At the r²SCAN level, ReOs (space group Pmma) shows a ρ_calc of 21.82 g cm⁻³, a formation energy ΔE_cp relative to the most competing phases of -24 meV atom⁻¹, a cohesive energy per atom of 7.93 eV atom⁻¹ and a density of states at the Fermi level of 0.65 per eV per atom.
According to HSE, PbHfS3 (space group Pnma) has a theoretical E_g of 2.0 eV.
At the HSE level, NaSb(BO3)2 (space group R-3) shows a theoretical smallest valence-to-conduction band separation at the same k-point of 5.94 eV.
At the r²SCAN level, the (101) ZrNiSi surface (space group Pnma) (non-spin-polarized) shows a surface energy of 2.1 J/m².
According to r²SCAN, W2B4H (space group P3m1) (no spin) has a ρ_calc of 11.50 g cm⁻³, a cohesive energy per atom of 6.37 eV atom⁻¹ and a density of states at the Fermi level of 0.203 per eV per atom.
According to HSE06+D3, Cu2IBr (space group P4/nmm) has a V/N of 23 Å^3/atom.
At the r²SCAN level, ScAl3SiC4 (space group P3m1) shows a shear modulus of 149 GPa and a Young modulus of 351 GPa.
At the r2SCAN+rVV10 level, Sr2CuSi (space group P63/mmc) (remark: the magnetic order is undecided) shows a maximum on-site magnetic moment of 0.02 μ_B, a net magnetization of 0.02 T and a Fermi-level spin polarization magnitude of 5 %.
According to r2SCAN+rVV10, the (001) surface of TiSiSe (space group P4/nmm) has a work function of 5.1 eV.
At the r²SCAN level, ScVO4 (scandium vanadate) (space group Cmcm) shows a ρ_calc of 3.40 g cm⁻³, a formation energy ΔE_cp relative to the most competing phases of 13 meV atom⁻¹ and a cohesive energy per atom of 6.47 eV atom⁻¹. Experimentally, ScVO4 (I41/amd) has a density of 3600 kg/m³, or 3.6 g/cm³.
At the r²SCAN level, Tm2S3 (thulium(III) sulfide) (space group Pnma) (remark: 4f levels left out) shows a theoretical smallest valence-to-conduction band separation at the same k-point of 0.95 eV.
At the r²SCAN level, Rh2Ir2Be3 (space group I4/mmm) shows an E_f of -0.5 eV atom⁻¹.